[LAK on r²SCAN geometries] BAs (F-43m) with 6.25% of the As atoms replaced by Te (2.3×10²¹ cm⁻³), periodic dopants in charge state q = 0, undoped lattice parameters from r2SCAN, w/o SOC (remark: not checked against measurements): band velocity relative to the undoped band's (corrected for the array's band folding, at the Fermi surface) = 0.99, spectral weight kept by the unfolded band (at the Fermi surface) = 98 %, share of the band on Te (at the Fermi surface) = 10 %, share of the band on the replaced atom before doping (at the Fermi surface) = 3.5 %
[LAK on r²SCAN geometries] SiGe (F-43m) with 6.25% of the Si atoms replaced by Be (1.5×10²¹ cm⁻³), atomically ordered alloy, neutral dopants on a regular lattice, r2SCAN cell of the dopant-free crystal, SOC off (remark: not checked against measurements): band velocity relative to the undoped band's (corrected for the array's band folding, at the Fermi surface) = 0.99, spectral weight kept by the unfolded band (at the Fermi surface) = 78 %, share of the band on Be (at the Fermi surface) = 3.8 %, share of the band on the replaced atom before doping (at the Fermi surface) = 2.6 %
[HSE06 on r²SCAN geometries] F-43m InSb host with magnesium incorporated at 6.25% of the indium lattice positions (9.0×10²⁰ cm⁻³), ordered neutral dopants, r2SCAN+rVV10 lattice parameters of the pristine host, spin-orbit coupling neglected (remark: not checked against measurements): band velocity relative to the undoped band's (corrected for the array's band folding, at the Fermi surface) = 0.96, spectral weight kept by the unfolded band (at the Fermi surface) = 97 %, share of the band on Mg (at the Fermi surface) = 0.5 %, share of the band on the replaced atom before doping (at the Fermi surface) = 1.3 %
[LAK on r²SCAN geometries] F-43m GaP host with tellurium incorporated at 3.12% of the phosphorus lattice positions (7.7×10²⁰ cm⁻³), periodic dopants in charge state q = 0, undoped lattice parameters from r2SCAN, w/o SOC (remark: not checked against measurements): band velocity relative to the undoped band's (corrected for the array's band folding, at the Fermi surface) = 1, spectral weight kept by the unfolded band (at the Fermi surface) = 92 %, share of the band on Te (at the Fermi surface) = 2.8 %, share of the band on the replaced atom before doping (at the Fermi surface) = 1.2 %